Calculated properties

Crystal  Symmetry  Theory  Bulk modulus B [GPa]
NaSbTe2  R-3m  r²SCAN  31
tetragonal Nb5Ge3  -  r²SCAN  190
Cu2Ga2TeS3  C2  r²SCAN+rVV10  79
MgZr4O9  C2/m  r²SCAN  171